Relaxed structures from a DFT study of Al on Hf's site next to N on O's site in HfO2 (Pca21); at a 3-fold site of O

They can include metastable forms, forms that only their symmetry keeps from distorting, and reference structures, such as a clean host or a free molecule. Many lattices were held, and may come from another functional. Learned potentials proposed many of the starting structures, and made any amorphous part.

A supercell with the defect (1 Al, 31 Hf, 1 N and 63 O atoms, charge +1, net moment 1 μB), relaxed in r2SCAN:
96
Lattice="10.4922 0 0 0 5.0301 10.1176 5.2461 -10.0602 0" pbc="T T T"
Hf 10.668 -8.897 0.018
Hf 13.3 -6.198 0.032
Hf 10.67 -3.852 0.034
Hf 2.791 -1.177 0.008
Hf 8.053 -1.172 0.001
O 9.284 0.199 1.238
O 6.659 -5.21 1.251
O 11.909 -5.236 1.304
O 9.273 -4.855 1.261
O 4.037 -4.81 1.273
O 1.396 -0.219 1.29
O 6.645 -0.209 1.267
O 4.009 0.192 1.273
O 5.996 -7.885 1.712
O 11.188 -7.895 1.826
O 8.56 -7.214 1.819
O 5.96 -2.85 1.793
O 3.319 -2.176 1.821
O 8.607 -2.177 1.782
O 13.883 -7.207 1.855
O 11.207 -2.875 1.855
Hf 5.164 -6.188 2.447
Hf 10.302 -6.212 2.523
Hf 7.704 -3.824 2.523
Hf 5.067 -1.177 2.53
Hf 2.428 1.128 2.494
Hf 7.705 1.16 2.517
Hf 12.947 -3.874 2.553
Hf 10.313 -1.126 2.582
O 8.959 0.083 3.712
O 6.467 -5.174 3.781
O 11.662 -5.222 3.83
O 3.85 -5.083 3.821
O 9.093 -4.802 3.798
O 6.39 -0.164 3.809
O 3.783 0.205 3.808
O 1.169 -0.111 3.906
O 6.94 -7.692 4.239
N 5.514 -7.646 4.241
O 12.491 -7.87 4.341
O 9.7 -7.224 4.332
O 7.162 -2.846 4.334
O 4.512 -2.215 4.308
O 12.44 -2.894 4.371
O 9.799 -2.16 4.362
Hf 8.081 -6.09 5.087
Hf 13.145 -6.144 5.148
Hf 5.411 -3.862 5.067
Hf 10.654 -3.815 5.068
Hf 2.792 -1.171 5.065
Hf 8.033 -1.158 5.057
Hf 5.419 1.185 5.068
Al 10.79 0.895 5.421
O 6.639 -5.226 6.325
O 9.267 -4.818 6.329
O 14.506 -4.838 6.324
O 6.679 -0.162 6.329
O 4.056 0.198 6.324
O 9.359 0.173 6.264
O 11.87 -5.189 6.363
O 11.93 -0.213 6.375
O 5.988 2.218 6.839
O 8.63 2.836 6.784
O 5.951 -2.859 6.855
O 11.202 -2.862 6.898
O 3.336 -2.153 6.879
O 8.576 -2.153 6.899
O 0.727 2.107 6.857
O 3.331 2.87 6.855
Hf 10.313 -6.195 7.618
Hf 15.588 -6.244 7.574
Hf 7.694 -3.839 7.603
Hf 12.961 -3.826 7.625
Hf 5.089 -1.167 7.596
Hf 10.328 -1.188 7.627
Hf 2.474 1.185 7.628
Hf 7.734 1.174 7.577
O 14.342 -4.862 8.835
O 6.478 -0.189 8.848
O 9.09 0.184 8.84
O 6.473 -5.243 8.854
O 11.714 -5.216 8.863
O 9.088 -4.835 8.86
O 11.723 -0.197 8.895
O 3.86 0.187 8.867
O 7.169 -2.869 9.38
O 12.429 -2.868 9.44
O 4.542 -2.174 9.391
O 9.796 -2.17 9.429
O 1.926 2.164 9.417
O 7.169 2.179 9.363
O 9.791 2.838 9.367
O 4.534 2.861 9.393
Hf 5.409 -3.874 10.088
Hf 8.046 -1.185 10.112
Hf 5.43 1.18 10.103

A supercell with the defect (1 Al, 31 Hf, 1 N and 63 O atoms, charge +1, net moment 1 μB), relaxed in HSE06:
96
Lattice="10.4922 0 0 0 5.0301 10.1176 5.2461 -10.0602 0" pbc="T T T"
Hf 10.667 -8.891 0.024
Hf 8.045 -6.219 0.001
Hf 13.298 -6.201 0.039
Hf 10.669 -3.847 0.042
Hf 2.789 -1.18 0.013
Hf 8.052 -1.175 0.008
O 9.294 0.188 1.239
O 6.667 -5.203 1.257
O 11.92 -5.227 1.308
O 9.283 -4.867 1.263
O 4.048 -4.821 1.274
O 1.407 -0.209 1.293
O 6.654 -0.198 1.27
O 4.018 0.183 1.276
O 6.006 -7.875 1.703
O 11.196 -7.883 1.814
O 8.571 -7.225 1.807
O 13.893 -7.218 1.844
O 11.214 -2.867 1.845
O 5.968 -2.84 1.782
O 3.327 -2.186 1.809
O 8.614 -2.189 1.77
Hf 5.166 -6.189 2.45
Hf 10.302 -6.215 2.53
Hf 7.702 -3.82 2.531
Hf 5.066 -1.181 2.538
Hf 2.432 1.128 2.495
Hf 7.703 1.163 2.523
Hf 12.946 -3.869 2.559
Hf 10.311 -1.128 2.589
O 8.943 0.067 3.706
O 6.455 -5.164 3.785
O 11.652 -5.212 3.836
O 3.837 -5.098 3.819
O 9.081 -4.812 3.801
O 6.376 -0.152 3.811
O 3.773 0.191 3.808
O 1.164 -0.109 3.908
O 6.942 -7.682 4.226
N 5.541 -7.649 4.24
O 12.487 -7.858 4.329
O 9.696 -7.232 4.322
O 7.153 -2.833 4.321
O 4.503 -2.228 4.296
O 12.431 -2.885 4.361
O 9.791 -2.171 4.35
Hf 8.085 -6.091 5.097
Hf 5.412 -3.858 5.075
Hf 10.654 -3.809 5.075
Hf 2.793 -1.175 5.071
Hf 8.034 -1.161 5.064
Hf 5.418 1.189 5.076
Hf 13.139 -6.144 5.156
Al 10.796 0.897 5.43
O 6.651 -5.215 6.329
O 9.277 -4.829 6.33
O 14.515 -4.847 6.324
O 6.694 -0.147 6.332
O 4.07 0.187 6.325
O 9.372 0.161 6.264
O 11.879 -5.177 6.369
O 11.945 -0.203 6.38
O 5.961 -2.846 6.843
O 5.997 2.233 6.826
O 8.636 2.828 6.772
O 3.341 2.861 6.846
O 11.21 -2.849 6.887
O 3.345 -2.163 6.869
O 8.586 -2.165 6.886
O 0.736 2.116 6.856
Hf 10.314 -6.197 7.626
Hf 15.585 -6.246 7.58
Hf 7.694 -3.834 7.611
Hf 12.96 -3.82 7.633
Hf 5.088 -1.17 7.604
Hf 10.327 -1.19 7.633
Hf 2.472 1.191 7.637
Hf 7.732 1.183 7.586
O 14.329 -4.872 8.838
O 9.074 0.172 8.84
O 6.46 -5.232 8.858
O 11.7 -5.204 8.867
O 9.075 -4.847 8.862
O 6.463 -0.177 8.852
O 11.709 -0.186 8.9
O 3.846 0.176 8.87
O 7.159 -2.857 9.366
O 12.418 -2.856 9.429
O 4.532 -2.184 9.38
O 9.784 -2.181 9.415
O 1.917 2.174 9.409
O 7.157 2.19 9.353
O 4.524 2.85 9.381
O 9.78 2.826 9.355
Hf 5.407 -3.87 10.096
Hf 5.428 1.184 10.109

A supercell with the defect (1 Al, 31 Hf, 1 N and 63 O atoms, charge +1, net moment 1 μB), relaxed in PBEsol:
96
Lattice="10.4922 0 0 0 5.0301 10.1176 5.2461 -10.0602 0" pbc="T T T"
Hf 10.671 -8.898 0.016
Hf 13.302 -6.196 0.031
Hf 10.67 -3.856 0.031
Hf 2.791 -1.179 0.002
Hf 8.052 -1.174 0
O 9.282 0.2 1.248
O 6.657 -5.213 1.255
O 11.905 -5.239 1.307
O 9.269 -4.853 1.269
O 4.032 -4.808 1.278
O 1.393 -0.222 1.286
O 6.644 -0.21 1.273
O 4.008 0.192 1.275
O 5.999 -7.889 1.711
O 11.19 -7.899 1.828
O 8.564 -7.214 1.815
O 5.96 -2.853 1.792
O 3.319 -2.173 1.821
O 8.605 -2.171 1.79
O 13.883 -7.206 1.855
O 11.207 -2.876 1.853
Hf 5.165 -6.191 2.449
Hf 10.302 -6.212 2.522
Hf 7.702 -3.826 2.521
Hf 5.067 -1.177 2.528
Hf 2.433 1.121 2.486
Hf 7.709 1.158 2.518
Hf 12.946 -3.875 2.552
Hf 10.315 -1.126 2.577
O 8.981 0.103 3.734
O 6.471 -5.175 3.786
O 11.664 -5.224 3.834
O 3.854 -5.08 3.827
O 9.098 -4.796 3.803
O 6.404 -0.17 3.813
O 3.797 0.209 3.809
O 1.188 -0.117 3.896
O 6.946 -7.684 4.223
N 5.537 -7.642 4.224
O 12.488 -7.872 4.343
O 9.7 -7.22 4.333
O 7.162 -2.85 4.335
O 4.513 -2.211 4.307
O 12.441 -2.897 4.372
O 9.801 -2.151 4.365
Hf 8.085 -6.084 5.087
Hf 13.145 -6.142 5.15
Hf 5.41 -3.864 5.065
Hf 10.656 -3.814 5.067
Hf 2.794 -1.168 5.06
Hf 8.03 -1.158 5.056
Hf 5.421 1.184 5.064
Al 10.76 0.888 5.396
O 6.636 -5.226 6.33
O 9.266 -4.816 6.335
O 14.502 -4.838 6.331
O 6.668 -0.167 6.333
O 4.046 0.202 6.324
O 9.336 0.176 6.283
O 11.866 -5.19 6.369
O 11.913 -0.222 6.371
O 5.985 2.212 6.84
O 8.623 2.837 6.787
O 5.946 -2.862 6.856
O 11.197 -2.868 6.902
O 8.572 -2.152 6.898
O 3.331 -2.149 6.877
O 0.72 2.107 6.852
O 3.328 2.872 6.855
Hf 10.31 -6.197 7.617
Hf 15.584 -6.245 7.572
Hf 7.69 -3.841 7.601
Hf 12.959 -3.826 7.625
Hf 5.083 -1.165 7.593
Hf 10.323 -1.189 7.626
Hf 2.463 1.181 7.618
Hf 7.727 1.169 7.578
O 14.341 -4.862 8.843
O 6.472 -5.246 8.856
O 11.715 -5.22 8.868
O 9.088 -4.835 8.865
O 6.477 -0.193 8.853
O 11.722 -0.2 8.897
O 3.858 0.189 8.869
O 9.089 0.185 8.851
O 7.167 -2.873 9.381
O 12.428 -2.87 9.44
O 4.54 -2.172 9.39
O 9.795 -2.17 9.428
O 1.923 2.16 9.41
O 7.167 2.175 9.366
O 9.789 2.839 9.37
O 4.533 2.862 9.394
Hf 5.408 -3.877 10.084
Hf 8.047 -1.187 10.112
Hf 5.428 1.176 10.101

A supercell with the defect (1 Al, 31 Hf, 1 N and 63 O atoms, charge +1, net moment 1 μB), relaxed in RPBE:
96
Lattice="10.4922 0 0 0 5.0301 10.1176 5.2461 -10.0602 0" pbc="T T T"
Hf 10.674 -8.901 0.009
Hf 13.303 -6.195 0.021
Hf 10.672 -3.861 0.022
O 6.647 -5.221 1.243
O 9.271 0.215 1.243
O 11.894 -5.252 1.294
O 4.021 -4.795 1.27
O 9.257 -4.836 1.262
O 1.381 -0.235 1.277
O 6.633 -0.222 1.264
O 3.995 0.207 1.266
O 5.982 -7.901 1.723
O 8.543 -7.194 1.843
O 5.945 -2.867 1.813
O 3.303 -2.157 1.843
O 8.589 -2.148 1.818
O 11.178 -7.918 1.854
O 13.865 -7.187 1.88
O 11.193 -2.891 1.873
Hf 5.16 -6.192 2.444
Hf 10.303 -6.212 2.515
Hf 12.948 -3.879 2.547
Hf 7.704 -3.828 2.516
Hf 5.068 -1.172 2.52
Hf 2.427 1.124 2.483
Hf 7.717 1.154 2.517
Hf 10.319 -1.126 2.571
O 6.485 -5.189 3.775
O 11.68 -5.241 3.821
O 3.872 -5.062 3.822
O 9.113 -4.785 3.794
O 6.427 -0.186 3.802
O 9.023 0.141 3.752
O 3.809 0.229 3.802
O 1.198 -0.123 3.884
N 5.498 -7.631 4.245
O 6.926 -7.705 4.265
O 4.531 -2.19 4.327
O 9.711 -7.209 4.351
O 7.181 -2.868 4.362
O 12.461 -2.916 4.392
O 9.821 -2.133 4.388
O 7.259 2.168 4.367
Hf 8.036 -1.152 5.048
Hf 8.08 -6.085 5.075
Hf 13.159 -6.148 5.136
Hf 5.41 -3.865 5.057
Hf 10.658 -3.821 5.06
Hf 2.792 -1.164 5.051
Hf 5.424 1.18 5.055
Al 10.736 0.874 5.368
O 6.622 -5.242 6.319
O 9.253 -4.803 6.325
O 14.493 -4.829 6.323
O 6.651 -0.185 6.322
O 11.886 -0.236 6.349
O 4.026 0.216 6.313
O 9.318 0.191 6.28
O 11.857 -5.212 6.353
O 8.613 2.848 6.803
O 5.927 -2.881 6.88
O 11.18 -2.891 6.924
O 3.312 -2.132 6.896
O 8.554 -2.133 6.919
O 0.699 2.087 6.861
O 5.968 2.188 6.863
O 3.31 2.885 6.87
Hf 15.589 -6.25 7.568
Hf 10.309 -6.198 7.609
Hf 7.69 -3.844 7.593
Hf 12.961 -3.833 7.615
Hf 5.082 -1.162 7.584
Hf 10.323 -1.189 7.619
Hf 2.456 1.175 7.601
Hf 7.729 1.163 7.569
O 6.489 -5.261 8.846
O 14.356 -4.85 8.834
O 6.493 -0.208 8.842
O 9.107 0.201 8.845
O 11.731 -5.237 8.856
O 9.104 -4.821 8.855
O 11.74 -0.217 8.882
O 3.872 0.205 8.857
O 7.187 -2.891 9.402
O 4.558 -2.154 9.41
O 1.939 2.143 9.425
O 7.185 2.158 9.385
O 4.551 2.881 9.415
O 9.807 2.856 9.395
O 12.449 -2.89 9.461
O 9.815 -2.151 9.454
Hf 5.411 -3.88 10.075
Hf 8.047 -1.184 10.106
Hf 5.43 1.175 10.093
Hf 2.792 3.853 10.112
Hf 8.053 3.859 10.112
